Si-N bond-breaking reaction in wet etching of silicon nitride (modeled as a Si(NH2)3-N(SiH3)2 cluster) by aqueous HF2⁻ with NH4⁺, associative mechanism, 3 additional explicit waters, preformed etchant complex at 1 mol/L by ωB97M-V/C-PCM//B3LYP-D4 (remark: this method missed its lab check; probably overstates the barrier, as another protonated group would leave first; a lower path may exist; ωB97M-V's Si-N barriers are far below those from measured etch rates) -> Gibbs energy barrier at 25 °C (largest rise from the reactants or any minimum reached first, even off the path) 93.7 kJ/mol, log10 of the Eyring rate per bond in s⁻¹ (25 °C, 1 mol/L of preassociated etchant) -3.6
clean bixbyite Y2O3(111), reaction YCl3(THF)* + 3 H* (on O) → Y vacancy holding 3 H + YCl3(THF)(g) at a top Y atom (originally bonded to 5 O), A = 1.94 nm² per surface cell by rev-vdW-DF2//r2SCAN+rVV10 (remark: not checked against measurements; a state may be metastable) -> desorption energy of the etch product 5.96 eV
hydroxylated monoclinic HfO2(-111) surface with terminal and bridging OH densities of 2.3 and 2.3 nm⁻², respectively, reaction O-H* + O-Zr(C5H5)(NMe2)2* → (O)2Zr(C5H5)(NMe2)* + HNMe2 (later ligand exchange; following O-H* + ZrCp(NMe2)3 → O-Zr(C5H5)(NMe2)2* + HNMe2; the grafted Zr is bonded to two O of the surface), lateral cell area of 1.31 nm² by transition-state theory on r2SCAN+rVV10 (remark: this method missed its lab check on barriers; a higher saddle may lie on the way; the products lie above the transition state) -> log10 of the rate constant of crossing the barrier in s⁻¹ (100 °C) -1.5, log10 of the rate constant of crossing the barrier in s⁻¹ (200 °C) 1.6, log10 of the rate constant of crossing the barrier in s⁻¹ (300 °C) 3.7, log10 of the rate constant of crossing the barrier in s⁻¹ (400 °C) 5.2
reactant complex of the gas-phase ligand exchange InF3 + Si(CH3)3(N(CH3)2) → In(N(CH3)2)F2 + SiF(CH3)3, spin multiplicity 1 by PBE0-D3(BJ)//ωB97X-D3(BJ) (remark: not checked against measurements) -> enthalpy at 298 K relative to the separated reactants -158.2 kJ/mol
4H-SiC, pair made of F on the C site and a C-on-Si antisite, on a hexagonal Si lattice site and a quasi-cubic C lattice site, total spin moment 1 μB in the 0 charge state and 0 μB in the -1 charge state by DFT-HSE06 -> mass-weighted displacement ΔQ between the charge states (0/-1) 1.11 amu^½ Å, largest displacement of an atom between the charge states (0/-1) 0.22 Å
Cl_O-doped rutile-type GeO2 (P42/mnm) at 3.12% O-site occupancy (2.2×10^21 cm^-3), neutral dopants on a regular lattice, r2SCAN cell of the dopant-free crystal, SOC off by DFT-r2SCAN (remark: the same calculation in HSE06 missed its lab check) -> optical effective mass along c (undoped host with as many electrons in rigid bands) 0.492 m_e, optical effective mass perpendicular to c (undoped host with as many electrons in rigid bands) 0.597 m_e
gas-phase proton-transfer reaction MoOCl2F2 + HF → MoOClF3 + HCl by r2SCAN-D4//ωB97X-D3(BJ) (remark: the same calculation in ωB97M-V missed its lab check on transition metals' reaction enthalpies) -> reaction enthalpy at 298 K -19.9 kJ/mol
H-terminated Si(110) (apart from the reaction site), band of the Si-H stretch of SiH bonded to Ge and two Si (one mode per cell) beside the reacting site before the step SiH2Cl2(g) → SiH2Cl* + Cl* (at two bonded surface atoms (bare Si and bare Ge)), A_cell = 1.3 nm² by rev-vdW-DF2 -> harmonic wavenumber 2049 cm-1
amorphous Ga-Zn oxide (Ga:Zn = 1:5), Ga atom (with a share of the trapped electrons; neighbours O at 1.85, 1.86 and 1.95 Å; nearest metal Zn at 2.45 Å; 1.65 Å from the defect) at an O vacancy (charge 0; the missing O was bonded to 1 Ga and 2 Zn; nearest metals Zn at 1.6 Å, Zn at 1.6 Å, Ga at 1.6 Å, Zn at 3.2 Å and Zn at 3.4 Å) by LAK ΔSCF on r2SCAN geometries (remark: not checked against measurements; a learned potential made the glass) -> core-level Ga 2p binding-energy shift (relative to its element's mean in the defect-free film) -0.13 eV
Ni solute at the Σ5(210)[001] STGB in fcc Al, one solute per 0.89 nm² of boundary area by DFT-PBEsol (remark: only its sign in r2SCAN was checked against measurements; may depend on the cell's size) -> Rice-Wang change in the work of separation per solute atom (negative if embrittling) (solute at its most stable site on either fracture surface) 0.89 eV
initially bare tetragonal SrTiO3(001), SrO-ended, after replacing 0.8 O per nm² by S, A = 1.21 nm² per surface cell by RPBE//r2SCAN+rVV10 -> shift of the vacuum level from the unmodified surface (against the potential deep in the slab) 0.69 eV
InGaZnO4 (P2/m), Sn on Ga's site next to Zn on Ga's site, Ga and Zn ordered in rows, charge +1, spin 1/2, about C1 symmetry by r2SCAN on HSE06 geometries -> net spin on all the Ga atoms -0.01 electrons, net spin on all the In atoms -0.01 electrons, net spin on all the O atoms 0.95 electrons, net spin on all the Sn atoms 0.00 electrons, net spin on all the Zn atoms 0.07 electrons